Simulation summary

* Hf₃Ti₃CoSb₂ in P6̄2m, #189: DFT (r2SCAN) C33 200.2 GPa, C44 79.61 GPa, Voigt-Reuss-Hill Poisson ratio ν_VRH 0.267, polycrystalline P-wave velocity 4.866 km/s, transverse wave speed c_T in a polycrystalline solid 2.744 km/s, elastic-constant Debye temperature T_D 340.6 K
* Hf₄NiSi in P4/mcc, #124: DFT (PBEsol) C33 224.4 GPa, C44 58.83 GPa, Voigt-Reuss-Hill Poisson ratio ν_VRH 0.352, polycrystalline P-wave velocity 4.082 km/s, transverse wave speed c_T in a polycrystalline solid 1.951 km/s, elastic-constant Debye temperature T_D 250.2 K
* Ta₂MoN₃ in P6̄m2, #187: DFT (PBEsol) C33 758.3 GPa, C44 171.4 GPa, Voigt-Reuss-Hill Poisson ratio ν_VRH 0.261, polycrystalline P-wave velocity 6.936 km/s, transverse wave speed c_T in a polycrystalline solid 3.944 km/s, elastic-constant Debye temperature T_D 598.0 K
* NbMoSn4 in I4/mcm: DFT (PBEsol) C33 239.8 GPa, C44 62.50 GPa, Voigt-Reuss-Hill Poisson ratio ν_VRH 0.259
* ordered Hf₀.₅Zr₀.₅N in P6₃/mmc, #194: DFT (PBEsol) C33 502.4 GPa, C44 190.1 GPa, Voigt-Reuss-Hill Poisson ratio ν_VRH 0.217, polycrystalline P-wave velocity 7.004 km/s, transverse wave speed c_T in a polycrystalline solid 4.209 km/s, elastic-constant Debye temperature T_D 612.0 K
* SrInAlGe₂ in P3m1, #156: DFT (PBEsol) C33 82.83 GPa, C44 25.17 GPa, Voigt-Reuss-Hill Poisson ratio ν_VRH 0.261, polycrystalline P-wave velocity 4.251 km/s, transverse wave speed c_T in a polycrystalline solid 2.418 km/s, elastic-constant Debye temperature T_D 275.9 K
* YCo₄Sn₆ in I4̄2m, #121: DFT (PBEsol) C33 213.8 GPa, C44 63.69 GPa, Voigt-Reuss-Hill Poisson ratio ν_VRH 0.283, polycrystalline P-wave velocity 4.791 km/s, transverse wave speed c_T in a polycrystalline solid 2.635 km/s, elastic-constant Debye temperature T_D 331.1 K
* Y₃AsS₂ in P3̄m1, #164: DFT (PBEsol) C33 141.8 GPa, C44 80.66 GPa, Voigt-Reuss-Hill Poisson ratio ν_VRH 0.259, polycrystalline P-wave velocity 5.661 km/s, transverse wave speed c_T in a polycrystalline solid 3.230 km/s, elastic-constant Debye temperature T_D 384.4 K